Simulation summary

At the DFT-r2SCAN level, Na2TaNbO6 [R3] shows a calculated density of 5.39 g/cm3, a formation energy with respect to competing phases of 16 meV per atom and a cohesive energy of 6.16 eV/atom. According to DFT-r2SCAN, Pd8AsS7 [P1, No. 1] has a calculated density of 6.78 g/cm3, a formation energy with respect to competing phases of 57 meV per atom, a cohesive energy of 3.92 eV/atom and a N(EF) of 0.30 per eV per atom.